Calculated properties

* NiPd6Ta2 (P42/mnm, #136): r2SCAN meta-GGA permittivity at 633 nm (ε1) 7.2, permittivity at 633 nm (ε2) 27
* Au2PdTe6 (P-31m, #162): r²SCAN+rVV10 permittivity at 633 nm (ε1) -27, permittivity at 633 nm (ε2) 14